DFT results

a-SiO₂ with a surface OH coverage of 4.1 per nm², H2 adsorbed on a full inhibitor layer of butylphosphonic acid (bound by BuPO3H2 + OH* → PC4H10O3* + H2O; 3.4 per nm²), cell footprint 1.45 nm² by HSE06-D3(BJ)//r2SCAN+rVV10 (remark: r2SCAN+rVV10 missed its lab check on layers' densities and losses; one patch of a glass that a learned potential made; the slab has a lower form) -> non-dissociative adsorption energy (negative if bound) -0.14 eV